Calculated properties

[r²SCAN+D3(BJ)-ATM] LaRh2B2N (I4/mmm): N(E) within ~0.4 eV of EF = 0.162 states/eV per atom
[HSE] BiSbAs2 (Pm): N(E) within ~0.4 eV of EF = 0.087 states/eV per atom
[GGA-PBEsol] hcp Li: N(E) within ~0.4 eV of EF = 0.481 states/eV per atom
[r²SCAN] Y6Rh5Pd (Cmmm), neutral Rh vacancy (site 2 of 3), 36 atoms/cell: N(E) within ~0.4 eV of EF = 0.488 states/eV per atom
[r²SCAN] Cu6BiSbTe8 (Amm2): N(E) within ~0.4 eV of EF = 0.445 states/eV per atom, Cu3BiTe4–Cu3SbTe4 mixing energy (I-42m endmembers as reference) = 0.679 meV atom⁻¹
[r²SCAN] Ti2NbSb (P4/mmm): N(E) within ~0.4 eV of EF = 0.750 states/eV per atom, polycrystalline shear modulus in the Voigt-Reuss-Hill approximation = 73.13 GPa, VRH-averaged elastic modulus E = 186.3 GPa, elastic constant C11 = 214.3 GPa, elastic constant C12 = 106.9 GPa, elastic constant C13 = 78.73 GPa
[MS0] Sc6AlSn (P4/mmm), neutral antisite Al on the Sn sublattice, 32 atoms/cell: N(E) within ~0.4 eV of EF = 1.359 states/eV per atom
[r²SCAN] YAg2Si2 (I4/mmm), Ti substituting for Y, 1 in 5: N(E) within ~0.4 eV of EF = 0.263 states/eV per atom, degree of spin polarisation around EF = 15.29 %, largest local magnetic moment (spin contribution) = 1.149 μB
[GGA-PBEsol] TaNb2C3 (C2/m), P substituting for C (site 1 of 2), 1 in every 18 substituted: N(E) within ~0.4 eV of EF = 0.348 states/eV per atom
[rVV10] Hf2Ta2Se7Te (Pm), Cl substituting for Se (site 5 of 7), 1 in every 14 substituted: N(E) within ~0.4 eV of EF = 0.451 states/eV per atom
[HSE] CaNiGa4 (Pmma), neutral Ga vacancy (next to 2 Ni), 24 atoms/cell: N(E) within ~0.4 eV of EF = 0.219 states/eV per atom
[r²SCAN] Pt2Te3 (C2/m): N(E) within ~0.4 eV of EF = 0.317 states/eV per atom
[GGA-PBEsol] Ti6MoFe (I4/mmm): N(E) within ~0.4 eV of EF = 1.407 states/eV per atom
[HSE] Pd9AgBi2 (P4/mmm), neutral interstitial O, 24 atoms/cell: N(E) within ~0.4 eV of EF = 0.418 states/eV per atom
[r²SCAN+rVV10] anti-CdI2-type Ti2O, N substituting for O, 11.1% N substitution (remark: doubtful: the average over energy may be far from the value at the Fermi level itself, and can even change the other way): N(E) within ~0.4 eV of EF = 0.359 states/eV per atom
[HSE] Zr2AlN MAX phase: N(E) within ~0.4 eV of EF = 0.291 states/eV per atom
[r²SCAN+rVV10] RuCo2PtAl4 (R-3m): N(E) within ~0.4 eV of EF = 0.412 states/eV per atom
[r²SCAN] Cu2Ni4Pd (Cm) (remark: doubtful: two programs disagree under PBEsol): N(E) within ~0.4 eV of EF = 0.995 states/eV per atom
[HSE] Y2IrPt3Al4 (P-4m2), neutral antisite Pt on the Ir sublattice, 40 atoms/cell: N(E) within ~0.4 eV of EF = 0.451 states/eV per atom
[r²SCAN] HfTiC2 (R3m), N substituting for C (site 8 of 8), 12.5% N: N(E) within ~0.4 eV of EF = 0.161 states/eV per atom
[r²SCAN+rVV10] PtAg3 (P-6m2), Ga substituting for Pt, 1 in every 9 substituted: N(E) within ~0.4 eV of EF = 0.324 states/eV per atom
[GGA-PBEsol] Ti2As (Pnma), Ga substituting for As, 1 in 8: N(E) within ~0.4 eV of EF = 0.906 states/eV per atom
[r²SCAN+SOC] Sc3PtAu2In3 (P31m), Zn substituting for In, 1 in 9: N(E) within ~0.4 eV of EF = 0.464 states/eV per atom
[r²SCAN+rVV10] La2Ir3NiP4 (P-4m2): N(E) within ~0.4 eV of EF = 0.526 states/eV per atom